formula & symmetry & case & theory & remark & substitutional energy [eV] \\
\hline
Cd$_2$GeAs$_4$ & Pnma, No. 62 & Al$_{Ge}$, substitution level 1/4 & r²SCAN+rVV10+SOC & doubtful: it includes the strain energy of another functional's geometry & -0.42 \\
Zr$_2$NbRh & P4/mmm, No. 123 & Ni$_{Rh}$, substitution level 1/8 & GGA-PBEsol & - & 0.89 \\
CsCl-type RhIn & Pm-3m & Hf substituting for Rh, 1 in 16 & WC & doubtful: it includes the strain energy of another functional's geometry & 1.27 \\
niobium trisulphide-I & P-1, No. 2 & Bi$_{Nb}$ (site 1 of 2), substitution level 1/8 & r²SCAN+rVV10 & - & 3.57 \\
Ag$_2$In$_2$STe$_3$ & C2, No. 5 & O$_{S}$, substitution level 1/4 & MACE-MPA-0 (machine-learned potential) & - & -0.75 \\
PdAuNiSn$_2$ & P3m1, No. 156 & Pb$_{Sn}$ (next to 3 Ni and 3 Pd), substitution level 1/12 & AM05 & doubtful: it includes the strain energy of another functional's geometry & 0.93 \\
Sn$_2$SSe$_3$ & P3m1, No. 156 & Al$_{Sn}$ (site 1 of 4), substitution level 1/12 & DFT-LDA & doubtful: it includes the strain energy of another functional's geometry & -0.66 \\
SrHOI & P6$_3$mc, No. 186 & Te$_{I}$, substitution level 1/8 & mBEEF & doubtful: it includes the strain energy of another functional's geometry & 2.31 \\